With rev-vdW-DF2, we obtain for SiH2I/PtSi(011) (b < a < c setting, Si-terminated) with 5.1 F/nm² preadsorbed (A = 1.58 nm²) a minimum bond length from adsorbed-species silicon to surface platinum of 2.41 Å, a minimum bond length from adsorbed-species iodine to surface platinum of 3.05 Å, a Si–H bond length in the adsorbate of 1.49 Å and a Si–I bond length in the adsorbate of 2.60 Å.